Q: What does HSE06-D3(BJ)//r2SCAN+rVV10 give for an inhibitor layer of (dimethylamino)trimethylsilane (bound by SiMe3(NMe2) + H* → SiC3H9* + C2H7N) on α-cristobalite SiO2(101) with 4.9 single silanols per nm² (1.63 nm² cell) (remark: r2SCAN+rVV10 missed its lab check on layers' densities and losses)?
A: The saturation coverage (until sites run out or further molecules gain over 0.5 eV less than the first) is 2.5 molecules per nm².

Q: What does HSE06-D3(BJ)//r2SCAN+rVV10 give for the reaction O-H* + AlEt3 → O-AlEt2* + C2H6 (first ligand exchange) on a-HfO2 with 6.7 OH/nm² (surface cell area 1.19 nm²) (remark: r2SCAN+rVV10 missed its lab check on barriers; one patch of a glass that a learned potential made)?
A: The activation barrier (from the adsorbed state) is 0.57 eV, the transition-state energy (relative to the separated reactants) is -1.57 eV and the reverse barrier (from the adsorbed products) is 2.20 eV.

Q: What does LDA give for perovskite-phase PbHfO3 (stress-free R3c crystal, a ≤ b ≤ c along the pseudocubic cell edges) (remark: not checked against measurements)?
A: The mean polar displacement of Hf along a is 0.101 Å, the mean polar displacement of Hf along b is 0.101 Å and the mean polar displacement of Hf along c is 0.101 Å.

Q: What does r2SCAN give for an O atom (bonded to 2 In and 1 Ga; 2.75 Å from the defect) at interstitial H (charge -1; as H on metal; nearest metals Ga at 1.7 Å, In at 2.0 Å, In at 2.7 Å, Ga at 3.1 Å and Ga at 3.1 Å) in amorphous InGaZnO4 (cooled at 270 K/ps) (remark: such values missed their lab check; a learned potential made the glass; usually not the lowest form at this charge)?
A: The quadrupole coupling C_Q of ¹⁷O is 4.89 MHz and the field-gradient asymmetry η is 0.59.

Q: What does rev-vdW-DF2 give for solid Ru(C6H4N)(C5H5) (C6H4N has SMILES [N-]=C=C1C=CC=C1) (molecular crystal, space group P212121, 4 formula units per primitive cell, hypothetical packing copied from the Fe analogue) (remark: this method missed its lab check on differences between like compounds; melting and decomposition are ignored; this method overstates metal-organics' vapor pressures, on average over tenfold; this functional's sublimation energies depend on the pseudopotentials)?
A: The log10 of the vapor pressure in Pa (25 °C) is -1.7, the log10 of the vapor pressure in Pa (50 °C) is -0.4, the log10 of the vapor pressure in Pa (100 °C) is 1.8, the log10 of the vapor pressure in Pa (150 °C) is 3.4 and the sublimation temperature at a vapor pressure of 1 Torr is 383 K.

Q: What does RPBE//rev-vdW-DF2 give for MoCp(CO) adsorbed on Mo(110) (remark: the same calculation in rev-vdW-DF2 missed its lab check; close to its periodic image, so may depend on the cell's size)?
A: The formation energy (against Mo(s), CH4(g), H2O(g) and H2(g)) is 7.32 eV.

Q: What does harmonic transition-state theory on rev-vdW-DF2 give for the reaction SiH3SiHSiH3* → SiH3SiH* + SiH3* on Si-terminated CoSi2(111) (remark: this method missed its lab check on barriers; a bond is so stretched that an adsorbate may be little more than its pieces; the saddle has no imaginary mode on a rigid slab)?
A: The log10 of the forward rate constant in s⁻¹ (200 °C) is 11.0, the log10 of the forward rate constant in s⁻¹ (300 °C) is 11.3 and the log10 of the forward rate constant in s⁻¹ (400 °C) is 11.5.

Q: What does r2SCAN+rVV10 give for antipolar Pbca-HfO2 with 12.5% of the host cations replaced by aluminum and 12.5% by niobium (stress-free, Hf24Al4Nb4O64 SQS supercell, one configuration)?
A: The mean Bader charge of Al is 2.60 e, the mean Bader charge of Hf is 2.73 e, the mean Bader charge of Nb is 2.88 e and the mean Bader charge of O is -1.36 e.